Calculations on the Σ3 (112)[1-10] symmetric tilt grain boundary in rock-salt TiC with r2SCAN yield a distance from the center of the largest interstitial hole to the nearest nucleus of 1.98 angstrom.

Calculations on Pt(MeCp)Me3 adsorbed on AlN(0001), with NH2 on three in four of the top Al atoms and NH3 on the rest (intact molecule, surface coverage 1.00 nm^-2) with HSE06-D3//r²SCAN+rVV10 (remark: not checked against measurements; the slab has an unscreened polarization field) yield an adsorption energy, negative when adsorption is favourable of -0.68 eV.

Calculations on Sb on the Ga site in beta-gallium(III) oxide in C2/m (octahedral Ga site, +2 charge state) with HSE06 yield a shortest Sb–O distance around Sb (×3) of 1.96 angstrom, a radial force constant kr between Sb and each of its 3 nearest O neighbours of 14.1 eV/Å², an interatomic distance r(Sb–O) to the 4th closest O atom of 1.99 angstrom, a k_stretch(Sb–O) for the 4th nearest O of 11.6 eV/Å², a distance from Sb to each of its 5th through 6th closest O neighbors of 2.01 angstrom and a k_stretch(Sb–O) for the 5th–6th nearest O of 9.3 eV/Å².

With RPBE on rescaled r²SCAN geometries, we obtain for a free-standing wire, 1.21 nm across and running along [110], of IrAl in Pm-3m (36 atoms/cell, cell formula Al18Ir18, 300 K, I ∥ wire axis) (remark: not checked against measurements; functionals differ widely on its moments) a G_ball of 10.5 G₀, a Sharvin conductance per unit cross section GSh/A of 0.696 ×10¹⁵ S/m², a ballistic conductance per unit area normalised by its bulk value of 2.17, a conductivity normalised by its bulk value at the same constant τ of 0.865 and a majority-spin fraction of the ballistic conductance of 49 %.

With harmonic transition-state theory on RPBE//rev-vdW-DF2, we obtain for the reaction CHOH* → HCO* + H* on N/Ti-terminated TiN(100) a log₁₀ of the forward rate constant kf (s⁻¹) at 200 °C of 8.0, a log₁₀ of the forward rate constant kf (s⁻¹) at 300 °C of 8.8, a log₁₀ of the forward rate constant kf (s⁻¹) at 400 °C of 9.4 and a log10(k_rev/s⁻¹) at 300 °C, per site at unit coverages of 6.3.

Calculations on the reaction SiH3CH3(g) → SiH2CH3* + H* (dissociative adsorption) at the two atoms of one dimer (bare Si and bare Si) on clean silicon (001) 2×1 surface with one carbon atom just beneath the site (surface supercell of 2.36 nm²) with HSE06-D3(BJ)//r²SCAN+rVV10 (remark: r2SCAN+rVV10 missed its lab check on barriers) yield a barrier height referenced to the adsorbed state of 0.33 eV, an apparent barrier referenced to separated reactants of -0.44 eV and a ΔE‡_rev of 2.17 eV.

With r2SCAN, we obtain for an In atom (bonded to 7 O; to 6 O without the defect; 2.92 Å from the defect) at interstitial H (charge -1; as a hydroxyl; nearest metals Zn at 2.3 Å, In at 2.5 Å, In at 2.6 Å, In at 2.7 Å and In at 2.9 Å) in amorphous InGaZnO4 generated with a cooling rate of 270 K/ps (remark: not checked against measurements; a learned potential made the glass; metals trap two of the electrons, and in HSE06 such forms are almost never as stable as charge +1; without the cell's charged background, about 0.2 eV higher per unit of positive charge; with the core hole its sign may differ) an initial-state In 1s core-level binding energy shift relative to the In average in the defect-free film of 0.02 eV and an initial-state contribution to the In 1s binding energy shift, referenced to the same atom with no defect present of 0.03 eV.

With r²SCAN+rVV10 with HSE06 band edges, we obtain for La on As's site in monoclinic As2Se3 in P21/c (on the 4e site with 3 Se neighbours at a mean 2.42 Å) (remark: a further charge may be stable) a max. stable charge state q of 2 e and a lower end of the stable charge-state range of 0.00 e.

Calculations on the aqueous [SiO(H2SiO4)(H3SiO4)(OH)]²⁻ ion (tetrahedral, singlet, ligand bound by 2 O, protonated at O ×5; ligand, in any protonation state: silicate) with ωB97M-V/SMD//B3LYP-D4 with 12 explicit outer waters yield a total intrinsic atomic orbital (IAO) charge on the outer waters of -0.30 e.

Calculations on Ni on the Al site in alpha-aluminum oxide in R-3c (-1 charge state with 2 unpaired e⁻) with r2SCAN yield a Ni displacement from the ideal lattice site of 0.02 angstrom.

With r²SCAN-D4/SMD//B3LYP-D4, we obtain for H3PO4-induced Si–O bond breaking in SiF3-OAs(OH)2, a model compound for arsenic-doped oxide (AsSG), in water (microsolvated by 3 extra waters, 1 mol/L etchant, associative route) (remark: this method missed its lab check) a Gibbs free energy barrier at 25 °C (largest rise from the reactants or any preceding minimum) of 37.7 kJ/mol and a log₁₀(k_TST/s⁻¹) per bond (25 °C, [etchant] = 1 M) of 6.2.

Calculations on the gas-phase dissociation GeCl3(StBu)⁻ → GeCl2(StBu) + Cl⁻ with ωB97M-V//ωB97X-D3(BJ) (remark: not checked against measurements) yield a D(0 K) of 1.76 eV.

With r²SCAN+rVV10//rev-vdW-DF2, we obtain for the reaction Rh(cyclo[CCH2CH2CHCHCH2CH2CH])(Cp)* → Rh(Cp)* + cyclo[CCH2CH2CHCHCH2CH2CH]* on Rh(211) (remark: the same calculation in rev-vdW-DF2 missed its lab check; the barrier may be far too high, as the path may not begin at the reactant's lowest pose; only an estimate, as no saddle converged; the slab's lower magnetic state isn't used) an energy barrier for the surface reaction from the adsorbed initial state of 1.35 eV.

With r²SCAN-D4//PBE0-D3(BJ), we obtain for the gas-phase reaction MoO3 → MoO2 + O (remark: not checked against measurements) a ΔHr(T = 298 K) of 593.5 kJ/mol.

Calculations on a F interstitial in B-tantala with HSE06 (remark: a lower state may be missing; the guest may have taken a host atom's site; this method missed its lab check) yield a max. stable charge state q of 3 e.

Calculations on HfRuSi in Ima2 (DFT-r2SCAN optimised structure, c0 < a0 < b0) with HSE06 yield a Sharvin conductance per unit area through the (111) plane of 0.242 ×10¹⁵ S/m².